Calculated properties

Formula  System  Theory  Average hafnium–oxygen bond length [angstrom]  Average hafnium–nitrogen bond length [angstrom]  Minimum intermolecular H–H distance [angstrom]  Minimum intermolecular C–H distance [angstrom]  Minimum intermolecular C–C distance [angstrom]
solid Hf(C9H18NO)3(NMe2) (C9H18NO has SMILES CC(C)(C)N=C([O-])C(C)(C)C)  hypothetical molecular solid isotypic with the zirconium analogue, ordered approximant of a disordered crystal, P21/c, Z(primitive) = 4  rev-vdW-DF2  2.084  2.220  2.18  2.81  3.54